Task: estimate the r2SCAN on HSE06 geometries result for Cr incorporated on the Hf sublattice in HfZrO4 (HZO) (#7) (polar orthorhombic phase, Hf and Zr in alternate (001) planes, charge 0, spin 1, about C1 symmetry, nucleus: O with 1 Cr at 1.96 Å, 1 Hf at 2.03 Å and 1 Zr at 2.15 Å, 1.96 Å from the atom with the most spin).
Answer: oxygen-17 quadrupole coupling constant (QCC) -3.14 MHz and spin-up minus spin-down electron count in the atom's Voronoi cell 0.025 electrons

Task: estimate the PBEsol on r2SCAN geometries result for Au diffusion via vacancies in hexagonal ZrB2 (zirconium diboride) (#191) (on the Zr sublattice, in a pair with one Zr vacancy) (remark: not checked against measurements; activation energies built on it missed their lab check).
Answer: barrier to migration parallel to the (001) plane 4.86 eV, Em (3D), upper bound 8.45 eV and maximum saddle-point energy of the dopant-moving jumps, with the lowest dopant–vacancy pair as zero 4.86 eV

Q: What does ωB97X-D3(BJ) give for an intermediate of the gas-phase protolysis PtCl2(CO)2 + CH3C(O)OH → Pt(CH3C(O)O)Cl(CO)2 + HCl (total spin 0, its only reacting bonds being the reactant-side H-O and the product-side Pt-O)?
A: The Pt-Cl internuclear distance for the bond broken in going from reactants to products is 3.01 angstrom, the Mayer bond order (MBO) of the Pt–Cl bond cleaved during the reaction is 0.23, the H-O internuclear distance for the bond broken in going from reactants to products is 1.08 angstrom, the Mayer bond order (MBO) of the H–O bond cleaved during the reaction is 0.65, the Pt-O bond distance (bond that forms during the reaction) is 2.05 angstrom and the Mayer bond order for the platinum–oxygen bond established in the course of the reaction is 0.45.

Task: estimate the DD-RSH-CAM result for interstitial Pd in Cu2O (Pn-3m) (remark: this charge state isn't settled).
Answer: shortest Pd–O separation, defect charge +2 2.38 angstrom, shortest Pd–O separation, defect charge +1 2.38 angstrom, shortest Pd–O separation, defect charge 0 2.27 angstrom and shortest Pd–Cu separation, defect charge -1 2.40 angstrom

Task: estimate the HSE06 on r2SCAN geometries result for an In atom (bonded to 5 O; to 6 O without the defect; 3.79 Å from the defect) at interstitial H (charge -1; as H on metal; nearest metals Zn at 1.7 Å, In at 1.8 Å, Zn at 2.8 Å, Ga at 3.1 Å and In at 3.2 Å) in a-InGaZnO (In:Ga:Zn = 3:1:1) (remark: such values missed their lab check, which had only other elements; a learned potential made the glass; usually not the lowest form at this charge).
Answer: QCC C_Q for In-115 211 MHz

Task: estimate the r2SCAN-D4/SMD//B3LYP-D4 result for Si-B bond breaking in the B-doped Si model anion SiF3-BH3⁻ by OH⁻ in aqueous solution (extra explicit waters: 3, etchant: 1 M, mechanism: associative) (remark: this method missed its lab check; continuum solvation is poor at so high a charge).
Answer: G_rel of the reactant complex (RC) at 25 °C, with the infinitely separated reactants set to zero 37.7 kJ mol⁻¹, ΔG‡(TS1) vs. separated reactants (Si–O formation, 25 °C) 61.9 kJ mol⁻¹, relative Gibbs energy of intermediate 1 (adduct, 25 °C, separated reactants = 0) 28.0 kJ mol⁻¹, relative Gibbs energy of TS2 (hydrogen transfer, 25 °C, separated reactants as zero) 91.1 kJ mol⁻¹, ΔG(IM2) relative to isolated reactants (adduct, T = 25 °C) 6.4 kJ mol⁻¹ and Gibbs free energy of TS3 (H transfer) relative to the separated reactants at 25 °C 4.2 kJ mol⁻¹

Task: estimate the r2SCAN-D4//ωB97X-D3(BJ) result for the reaction of PtCl2(CO)2 with SiHCl3 to form Pt(SiCl3)Cl(CO)2 and HCl in the gas phase (remark: not checked against measurements; a lower saddle may exist).
Answer: 298 K enthalpy of the transition structure for elementary step 1 of 2 on the singlet PES relative to infinitely separated reactants 116.8 kJ mol⁻¹

Q: What does rev-vdW-DF2 give for Al(CH3)3(ads) → Al(CH3)2(ads) + CH3(ads) on Cl-covered Ru(0001), initial Cl coverage 5.9 atoms nm⁻² (slab cell with a surface area of 1.02 nm²) (remark: this method missed its lab check on clean surfaces' barriers)?
A: The activation energy from the adsorbed reactant is 0.12 eV and the ETS − E(gas-phase reactant) is -1.10 eV.

Q: What does r2SCAN+rVV10 give for the reaction Hf-N + HCl → Hf-Cl + H-N of one molecule with one Hf-N bond in a-Hf2Si2O5N2 (at one 2.01 Å Hf–N bond selected for a low transition-state energy, attacked Hf coordinated by 3 O and 2 N, leaving N by 4 Hf at 96°, 103° and 151° to that bond) (remark: a learned potential made the glass; the molecule falls apart with no barrier; the attacked bond doesn't fully break)?
A: The computed supercell band gap at Γ in the product state is 2.97 eV.

Q: What does r2SCAN+rVV10 give for the band of the Mo-O stretch of OH bonded to Hf and Mo (one mode per cell) at the reacting site after the step O-MoF5* + H2O → O-MoF4(OH)* + HF (earlier: MoF6 binds at O-H and loses F as HF) on hydroxyl-terminated monoclinic HfO2(-111) with 2.3 terminal and 2.3 bridged OH per nm² (1.3 nm² per periodic cell) (remark: not checked against measurements; other bonds also changed, which the equation doesn't show; the product may have lower forms)?
A: The IR band intensity per simulation cell (electric field along the surface normal) is 3.9 km/mol.

Task: estimate the PBEsol ΔSCF on r2SCAN+rVV10 geometries result for a C atom (in C5HCuF6O2; bonded to O and 2 C; one of 2 alike) of the adsorbed product of the step O-H* + Cu(hfac)2 → O-Cu(hfac)* + Hhfac on α-cristobalite SiO2(101) slab with single (Q3) silanols at a coverage of 4.9 nm⁻² (at a coverage of 0.61/nm²) (remark: not checked against measurements; the product may have lower forms; less sure, as electrons probably drifted into a level that the hole pulls down).
Answer: ΔBE(C 1s) vs. gas-phase CH4 (reference C bonded to 4 H) 2.68 eV

Task: estimate the r2SCAN + transition-state theory result for interstitial H in amorphous Sn-Zn-O with an Sn/Zn atomic ratio of 1/2 (154-atom supercell, sample 3) (remark: a learned potential made the glass; not checked against measurements).
Answer: proton-to-deuteron diffusion coefficient ratio at 100 °C 2.3, proton-to-deuteron diffusion coefficient ratio at 200 °C 2.0, proton-to-deuteron diffusion coefficient ratio at 300 °C 1.8 and proton-to-deuteron diffusion coefficient ratio at 400 °C 1.7

Q: What does rev-vdW-DF2 give for atomic O on the Ni-terminated δ-Ni2Si(100) surface (cell convention b < a < c, O, 1.9 nm⁻², minimum-energy site) (remark: this method missed its lab check on pure metals; the clean slab may be magnetic)?
A: The adsorption energy of O relative to H2O(g) − H2(g) (negative = exothermic) is -0.28 eV.

Q: What does HSE give for the Zn-N pair (Zn_{Al}–N_{O}) in α-alumina (#167) (charge 0, spin 1, about C1 symmetry, nucleus: O with 4 Al at 1.85 to 2.01 Å, 2.63 Å from the atom with the most spin)?
A: The principal component of A(¹⁷O) with the smallest absolute value is -0.62 MHz, the principal component of A(¹⁷O) with the second-largest magnitude is -0.66 MHz, the largest-magnitude principal value of the ¹⁷O hyperfine tensor is -12.9 MHz and the core-polarization contribution to the ¹⁷O isotropic hyperfine coupling constant is 3.06 MHz.

Task: estimate the ωB97M-V//ωB97X-D3(BJ) result for the exchange reaction TiBr4(g) + GeH4(g) → TiHBr3(g) + GeH3Br(g).
Answer: ratio of the Eckart tunneling-corrected to the uncorrected rate constant for the highest TS at 100 °C 1, ratio of the Eckart tunneling-corrected to the uncorrected rate constant for the highest TS at 200 °C 1, ratio of the Eckart tunneling-corrected to the uncorrected rate constant for the highest TS at 300 °C 1 and ratio of the Eckart tunneling-corrected to the uncorrected rate constant for the highest TS at 400 °C 1

Task: estimate the ωB97M-V/SMD//B3LYP-D4 result for hydrolysis of the Zn–Se bond in the ZnSe cluster model Zn(OH)(H2O)2-SeH by H2O in aqueous solution (microsolvated by 3 additional waters, hydrolysis in pure water) (remark: this method missed its lab check; the metal has fewer neighbors than in many solids, so may react far more easily than its film; the metal may hold too few waters; ωB97M-V's barriers on metals are below measured ones).
Answer: Gibbs energy of activation at 25 °C taken as the largest increase from the reactants or any preceding minimum 50.5 kJ mol⁻¹ and log10 of the per-bond transition state theory rate in s⁻¹ at 25 °C in pure H2O 4.0

Task: estimate the r2SCAN+rVV10 result for a loss peak (mostly the bend of NH bonded to two Si) in the infrared difference spectrum (after less before, reacting groups only, field normal to the surface, 20 cm-1 line width) of the step O-H* + SiMe3(NMe2) → O-SiMe3* + HNMe2 on (0001) face of beta-Si3N4 carrying 6.0 OH sites and 6.0 NH sites per nm² (1.5 nm² per periodic cell) (remark: not checked against measurements; the product may have lower forms).
Answer: magnitude of the negative IR difference peak per cell, as the intensity of one line of equal height 4.8 km/mol

Q: What does r²SCAN give for an O atom (bonded to 3 In and 1 Zn; 3.27 Å from the defect) at an O vacancy holding one H (charge -1; as H on metal; the missing O was bonded to 1 In, 1 Ga and 1 Zn; nearest metals Zn at 1.7 Å, In at 2.0 Å, Ga at 2.6 Å, Ga at 3.4 Å and Ga at 3.6 Å) in a-InGaZnO4 (cooling rate 3 K/ps) (remark: such values missed their lab check; a learned potential made the glass; metals trap two of the electrons, and in HSE06 such forms are almost never as stable as charge +1)?
A: The ¹⁷O quadrupole coupling constant (C_Q) is 2.42 MHz and the asymmetry parameter of the nuclear quadrupole interaction is 0.39.

Task: estimate the r2SCAN+rVV10//rev-vdW-DF2 result for atomic H adsorbed on Al/Cu-terminated θ-CuAl2(101) (remark: the same calculation in rev-vdW-DF2 missed its lab check).
Answer: energy of formation from H2(g) -0.41 eV

Q: What does r2SCAN with semicore states give for an O atom (bonded to 2 In and 2 Zn at 1.98 to 2.22 Å) (the lower in coupling of 2 such) in non-crystalline In-Zn oxide of metal composition In:Zn = 1:2 (defect-free, melt-quenched sample 7) (remark: such values missed their lab check; a learned potential made the glass)?
A: The ¹⁷O quadrupole coupling constant (C_Q) is 2.02 MHz.

Q: What does r2SCAN on r2SCAN+rVV10 geometries give for a Cl atom (in Cl4Hf; bonded to Hf; Cl-Hf 2.37 Å) of reacted HfCl4 (turned into Cl4H2HfS (with H2S from the slab, on S and Zn)) on zinc-blende ZnS(110) with as many H2S as top-layer Zn, one in three dissociated to SH and H (at a coverage of 0.82/nm²) (remark: the surface is metastable, as it has a lower form; other products may be lower)?
A: The Bader effective charge of chlorine in the ground state is -0.64 e, the Q_Bader of Cl (final state, incl. core-hole charge) is 0.05 e and the Bader electrons gained by the adsorbate upon core-hole creation (overestimates the charge transfer) is 0.18.

Q: What does r2SCAN+rVV10 give for Sn ad-cluster of 5 atoms on a freestanding MoS2 sheet one layer thick, lacking one in 16 of its top S atoms (lowest-energy structure found, unreacted with the surface) (remark: this method missed its lab check)?
A: The cohesive energy per atom of the adsorbed cluster, including its bonding to the surface, vs. free atoms (positive = bound) is 3.11 eV.

Q: What does r2SCAN + one-dimensional multiphonon theory with HSE06 coupling give for P on O's site in beta-Ga2O3 (C2/m) (on the O site with 3 Ga neighbours at a mean 1.91 Å, net spin 1 μB at charge 0 and 0 μB at charge -1) (remark: one charge is never the lowest (negative U); the host also self-traps holes; other routes probably dominate; such values missed their lab check badly, and real capture can be far faster)?
A: The hole trapping cross-section at room temperature, direct multiphonon mechanism, trap charge -1 before capture is 2.1e-16 cm².

Q: What does LAK on r2SCAN+rVV10 geometries give for 2H-WSe2 (P63/mmc) substitutionally doped with germanium to 6.7×10²⁰ cm⁻³ (2.08% of the selenium sites) (bulk layered material, ordered neutral dopants, lattice constants fixed at pristine r2SCAN+rVV10 values, SOC neglected) (remark: not checked against measurements)?
A: The E(lowest split CBM level, doped) − E_CBM(undoped) is -0.049 eV, the lowest-sublevel spectral weight of the split conduction band minimum (CBM) is 33 %, the ΔE of the second-lowest split CBM level (doped minus undoped) is 0.036 eV and the spectral weight of the second-lowest level of the split conduction band edge is 53 %.

Q: What does GGA-PBEsol give for the band of the Si-O stretch of OH bonded to Si (mixed with the bend of OH bonded to Si; motion of the slab's own bonds; 2 modes per cell) at the reacting site after the step O-H* + SiMe3(NMe2) → O-SiMe3* + HNMe2 on Si0.5Ge0.5(100) bearing OH at the Si end and H at the Ge end of each dimer, zigzagging along the dimer row (1.2 nm² per periodic cell) (remark: not checked against measurements; one random arrangement of the alloy; the product may have lower forms)?
A: The IR band intensity per simulation cell (electric field along the surface normal) is 100 km/mol.

Q: What does HSE give for an N atom (bonded to 2 Si at 1.72 to 1.77 Å and 1 Ga at 1.97 Å; 0.0 Å from the defect's centre; 1.3 Å into the amorphous Si3N4 from the interface at the Ga face (0001) of GaN) at an N dangling bond (backed by two Si and one Ga) (charge -1; 1.3 Å into the amorphous Si3N4 from the interface at the Ga face (0001) of GaN) in a stack of Si3N4 on the polar planes of GaN (remark: one small model of the interface)?
A: The ground-state intrinsic atomic orbital (IAO) charge on the nitrogen atom is -1.02 e.

Q: What does PBE0-D3(BJ)//ωB97X-D3(BJ) give for the gas-phase silylation Rh(Me-amd)(CO)2 + SiH4 → Rh(SiH3)(CO)2 + HMe-amd (HMe-amd: N,N'-dimethylacetamidine, Me-amd: N,N'-dimethylacetamidinate) (remark: not checked against measurements; DFT didn't confirm the whole path; the saddle lies below the separated products; part of the path wasn't followed, so the barrier may be higher)?
A: The singlet TS enthalpy at 298 K with respect to the isolated reactants is 50.2 kJ mol⁻¹.

Q: What does DD-PBE0 on r2SCAN geometries give for one excess Pt atom in organosilicate low-k dielectric (SiCOH) with 1/4 of bridges as CH2 (Fermi level in the centre of the gap) (remark: not checked against measurements; the glass is a bond-switching model)?
A: The thermodynamically stable charge state is 0.00 e.

Q: What does HSE give for the N-Mn pair (N_{i}–Mn_{Ga}) in hexagonal gallium nitride (lowest-energy structure taken separately for each charge) (remark: not checked against measurements)?
A: The change in charged-state formation energy at EF = VBM, q = -1, hydrostatic ΔV/V = -1.5% is 216 meV, the change in charged-state formation energy at EF = VBM, q = -1, hydrostatic ΔV/V = +1.5% is -212 meV, the change in defect formation energy at -2% biaxial strain in the (001) plane for charge state -1, with the Fermi level at the VBM is 438 meV, the change in defect formation energy at +2% biaxial strain in the (001) plane for charge state -1, with the Fermi level at the VBM is -569 meV, the change in defect formation energy at -1% strain under uniaxial stress along [100] for charge state -1, most favorable orientation, Fermi level at the VBM is 25 meV and the change in defect formation energy at +1% strain under uniaxial stress along [100] for charge state -1, most favorable orientation, Fermi level at the VBM is -134 meV.

Task: estimate the GGA-PBEsol result for the tetragonal (P42/nmc) phase of ZrO2 with cation-site Sc on 3.12% of cation sites and anion-site H on 1.56% of anion sites (fully relaxed Zr31ScO63H supercell, one special quasi-random structure) (remark: the same calculation in r2SCAN+rVV10 missed its lab check).
Answer: energy relative to the polar orthorhombic Pca2_1 phase 25.9 meV per formula unit

Task: estimate the HSE06 on r2SCAN geometries result for InGaZnO4 in the R3m structure with 25% Ge occupancy of the Zn positions (dopant density 3.1×10²¹ cm⁻³) (crystal with separate Ga and Zn layers, neutral dopants in a periodic supercell, undoped r2SCAN lattice parameters, Cs site symmetry, without SOC) (remark: not checked against measurements; the host is distorted throughout the cell; the valence band edge is ill-defined).
Answer: computed average position of the impurity-derived gap band with respect to the valence band top 2.03 eV, computed offset from the valence band maximum to the bottom of the in-gap dopant band 1.34 eV, computed upper edge of the dopant-induced band in the gap with respect to the valence-band maximum 2.25 eV, in-gap impurity band (IB) occupancy 100 %, Ge character of the in-gap impurity band 35 % and contribution of the atoms neighboring Ge to the in-gap impurity band 48 %

Task: estimate the r2SCAN+rVV10 result for one Xe atom in amorphous SiBCN with 8% H (modelled as Si28B24N54C8H10) (at one cell's lowest site, centred 3.05 Å from the nearest atom of the undisturbed glass, closest contact Xe to N 3.22 Å, at rest) (remark: the glass is a bond-switching model; bonds of the glass change; counted from a lower form of the glass).
Answer: QTAIM charge of Xe 0.02 e, maximum displacement d_max of any glass atom 0.77 angstrom and strain energy of the glass network 0.07 eV